First-principles data

Q: What does HSE06 give for a thin film exposing the (11-20) face of barium hexafluorotitanate (ca. 7 Å thick, outermost fluorine exchanged for chlorine)?
A: The EA is 4.80 eV.

Q: What does SevenNet-0+D3(BJ) (machine-learned potential) give for a (1 1 0)-oriented surface of Bi2O7Si2 (space group C2/m) (slab thickness = 16.7 Å)?
A: The surface formation energy is 0.79 J/m².

Task: estimate the r2SCAN+rVV10 result for Pb_Mn (site 2 of 2) in CrMn3S6 (space group R-3) (on 1 of 9 sublattice sites).
Answer: electronic density of states near the Fermi level (within about 0.4 eV) 0.366 states/eV per atom, spin polarization near the Fermi level 82.11 %, total spin magnetic moment of the cell 22.37 μB and maximum atom-resolved spin moment 4.234 μB

Q: What does HSE06 give for CuGdGe (space group P6_3/mmc)?
A: The magnetic moment is 2.36 Bohr magnetons per atom.

Task: estimate the HSE06 result for a (11-20)-oriented surface of LaLi2NaP2 (space group P-3m1) (slab thickness = 6.4 Å).
Answer: mean nearest-neighbour distance 2.614 Å, film thickness t from the outermost nuclear positions 4.852 Å and minimum interatomic distance 2.466 Å

Task: estimate the PBEsol result for a (1 0 1)-oriented surface of FeMo2Ta3 (space group P4/mmm) (slab thickness = 9.0 Å).
Answer: electronic density of states near the Fermi level (within about 0.2 eV) 0.831 states/eV per atom, spin polarization near the Fermi level -0.10 % and maximum atom-resolved spin moment 0.638 μB

Q: What does HSE06 give for a (1 0 0)-oriented surface of alpha-cristobalite germania (space group P4_12_12) (slab thickness = 7.5 Å)?
A: The mean nearest-neighbour distance is 1.736 Å, the film thickness t from the outermost nuclear positions is 4.860 Å and the minimum interatomic distance is 1.729 Å.

Q: What does PBEsol give for W_Si in wurtz-stannite copper zinc silicon sulfide (on 1 of 4 sublattice sites)?
A: The total spin magnetic moment of the cell is 2 μB.